Computed values

crystal	symmetry	method	result
Rb₂In₂As₂O₇	P3̄m1	r2SCAN	nearest neighbours (As–O) 1.78 Å; nearest neighbours (In–O) 1.96 Å; nearest neighbours (Rb–O) 3.04 Å
YRhGa₅	P4/mmm	r2SCAN	nearest neighbours (Rh–Ga) 2.53 Å; nearest neighbours (Ga–Ga) 2.67 Å; nearest neighbours (Y–Ga) 2.99 Å
TiMn₅Rh₆	Cmmm	r2SCAN	nearest neighbours (Ti–Rh) 2.61 Å; nearest neighbours (Mn–Rh) 2.62 Å
Ba₂Y₃Se₆	C2/m	r²SCAN+rVV10	nearest neighbours (Y–Se) 2.88 Å; nearest neighbours (Ba–Se) 3.22 Å
Ag₂CuS₂	Immm	r2SCAN	nearest neighbours (Cu–S) 2.28 Å; nearest neighbours (Ag–S) 2.50 Å
CaIn3	I4/mmm	r2SCAN	nearest neighbours (Ca–In) 3.27 Å; nearest neighbours (In–In) 3.27 Å
TiCrCo	Amm2	r2SCAN	nearest neighbours (Co–Co) 2.32 Å; nearest neighbours (Cr–Cr) 2.33 Å; nearest neighbours (Cr–Co) 2.34 Å; nearest neighbours (Ti–Co) 2.74 Å; nearest neighbours (Ti–Cr) 2.76 Å
Ba₂AuAl₇	P4mm	r2SCAN	nearest neighbours (Au–Al) 2.63 Å; nearest neighbours (Al–Al) 2.71 Å; nearest neighbours (Ba–Al) 3.42 Å